Calculated properties

- PtCsBr3 (Pm-3m, cubic): r²SCAN volume 29.3 Å3/atom
- Al2Fe2Si (I4/mmm, tetragonal): PBEsol volume 11.5 Å3/atom
- KNa2Zn3Sb3 (P-6m2): r²SCAN calculated density 4.31 g cm⁻³, ΔE vs. competing phases 6 meV/atom, cohesive energy per atom 2.12 eV atom⁻¹
- ZnZr(BO3)2 (R-3): an optimally tuned hybrid with spin-orbit coupling calculated energy gap 7.14 eV
- MnRbF4 (P21/c, monoclinic): a test of r²SCAN+U's magnetic order (no splitting calculated) HSE06 mean altermagnetic band splitting 0.000 eV
- Tl2PbSnF6 (P1): r²SCAN+rVV10 volume 18.6 Å3/atom
- MnCsAs (P4/nmm, tetragonal): r²SCAN+rVV10 net magnetic moment μ 0.00 μB/atom
- Al5Sc2Y3B20 (C2/m, monoclinic): r²SCAN shear modulus of elasticity 158 GPa, modulus of elasticity 370 GPa
- orthorhombic iodine (Cmce, orthorhombic): r²SCAN+rVV10 E_f 0.00 eV atom⁻¹
- NbBO4 (I41/amd): DD-r²SCANH with spin-orbit coupling DD-r2SCANH minimum direct gap minus fundamental gap 0.03 eV
- Ge2H6BrCl (Pmc21, orthorhombic): r²SCAN+D4 calculated density 2.61 g cm⁻³, ΔE vs. competing phases 46 meV/atom
- potassium pyrosulfate (C2, monoclinic): PBE net magnetic moment μ 0.00 μB/atom